formula, symmetry, system, functional, remark, result
the reaction Ru(acac)2(CO)2* → Ru(acac)2(CO)* + CO* on Ru(10-15) precovered with 5.9 NH per nm², -, "1.69 nm² cell, acac: acetylacetonate", optB88-vdW//rev-vdW-DF2, "the same calculation in rev-vdW-DF2 missed its lab check on clean surfaces' barriers; the layer rearranges into a higher form than its reference, and a lower one may exist; the search may have missed a lower arrangement of the layer; the barrier may be far too high, as the top wasn't joined to the reactant; no saddle, as the path falls straight to the products", energy of the proposed path's top above the adsorbed reactant 0.32 eV; energy of the proposed path's top relative to the gas-phase reactant -2.06 eV
monoclinic HfO2, P21/c, "In on Hf's site next to Nb on Hf's site, in its lowest form at each charge", DFT-HSE06, not checked against measurements, transition level above valence band (+1/0) 0.40 eV; pressure coefficient of the transition level's height above the valence band (+1/0) -3 meV/GPa; pressure coefficient of the transition level's depth below the conduction band (+1/0) 4 meV/GPa
"MeOH adsorbed on GaN(0001), with three Cl for every four top Ga atoms", -, "coverage 0.95 per nm², reacted: its O on 1 Ga, Cl came loose from the slab, and in the surface 6 Ga-Cl bonds opened and 2 Ga-Cl bonds formed", RPBE-D3//r2SCAN+rVV10, not checked against measurements; the slab has an unscreened polarization field; other products may be lower, reactive adsorption energy from the gas (negative if exothermic) -0.49 eV
InP(110) (clean surface), -, "Si atom (bonded to N and 3 C) of intact adsorbed SiMe3(NMe2), at a coverage of 0.68/nm²", r2SCAN on r2SCAN+rVV10 geometries, -, "Bader charge of Si (ground state) 2.85 e; Bader charge of Si (with the core hole, counting its charge) 2.02 e; adsorbate's gain of Bader electrons with the core hole (which overstates the charge transfer) 0.14"
O/1T-PtSe2 monolayer (single adatom), -, -, r2SCAN+rVV10, -, distance to the nearest Se atom (at its lowest site) 1.64 Å; height above the clean surface's outermost atom (at its lowest site) 1.51 Å; Bader charge (at its lowest site) -0.94 e; magnitude of its Hirshfeld spin moment (at its lowest site) 0.00 μB
polar orthorhombic (Pca21) Hf0.5Zr0.5O2 with Lu on 6.25% of the cation sites and compensating vacancies on 1.56% of the O sites, -, "clamped to the polar phase's (111) plane at -2% biaxial strain, in its own lowest orientation, one quasi-random Hf15Zr15Lu2O63 cell", HSE06 on r2SCAN+rVV10 geometries, not checked against measurements, energy relative to the polar Pca21 film -0.8 meV per formula unit
germanium, -, "C–P defect pair (C_Ge–P_Ge), overall spin moment 0 μB when the defect charge is +1, 1 μB when it is 0", DFT-r2SCAN, "a lower electronic state was found; the pair isn't bound at some charges; one vibration describes it poorly; such barriers missed their lab check, and real ones can be far lower", classical capture barrier from the configuration-coordinate curves (hole capture at charge 0) 0.20 eV
α-cristobalite SiO2(101) with 4.9 Si-CH3 per nm², -, "etch step (*O)3Si(CH3) + HF(g) + H2O(g) → (*O)2SiF(CH3) + *OH + H2O(g) (HF breaking the Si-O back bond, with H2O as the proton's relay), 1.63 nm² cell", r2SCAN+rVV10, -, "highest occupied level of the slab (before the step, relative to vacuum) -7.32 eV; lowest unoccupied level of the slab (before the step, relative to vacuum) -0.65 eV; highest occupied level of the slab (after the step, with any gaseous product gone, relative to vacuum) -7.22 eV; lowest unoccupied level of the slab (after the step, with any gaseous product gone, relative to vacuum) -0.65 eV"
hafnium silicate, No. 141, "Fe substituting for Hf, charge +1, spin 7/2, about C1 symmetry, nucleus: Si with 4 O at 1.60 to 1.66 Å, 3.32 Å from the atom with the most spin", DFT-HSE06, the isotropic part lacks core polarization, principal ²⁹Si hyperfine value (smallest in size) 4.96 MHz; principal ²⁹Si hyperfine value (middle in size) 5.72 MHz; principal ²⁹Si hyperfine value (largest in size) 6.11 MHz
pristine molybdenum (110) substrate, -, "surface Mo atom (bonded to 10 Mo, and to O of the adsorbate; 0.1 Å above the adsorbate-free surface's top heavy atom) beside intact adsorbed SiMe3(OH), at a coverage of 0.89/nm²", RPBE ΔSCF on r2SCAN+rVV10 geometries, "its lab check passed, but had no case like this", "core-level Mo 3d5/2 binding energy (from the Fermi level, calibrated to one measured line) 227.89 eV; core-level Mo 3d5/2 binding-energy shift (relative to the substrate's own line) -0.01 eV"
homogeneous gas reaction in which HfH3I and AlH3 swap ligands to yield HfH4 and AlH2I, -, -, ωB97X-D3(BJ), -, Hf-I distance (reacting bond in the first reactant) 2.66 Å; Hf-I Mayer bond order (reacting bond in the first reactant) 1.17; Hirshfeld charge on the Hf in the first reactant 0.66 e; Al-H distance (reacting bond in the second reactant) 1.59 Å; Al-H Mayer bond order (reacting bond in the second reactant) 0.95; Hirshfeld charge on the Al in the second reactant 0.49 e
anatase TiO2 with 2 Mg for Ti and 4 Sb for Ti in 12 formula units, -, "lowest arrangement found, stress-free, space group P-1, the ideal anatase cell's axes a ≤ b, single domain at 0 K and fixed strain", DFT-PBEsol, the same calculation in r2SCAN+rVV10 missed its lab check, mean static permittivity 23.7; static permittivity along a 19.0; static permittivity along b 35.9; static permittivity along c 16.3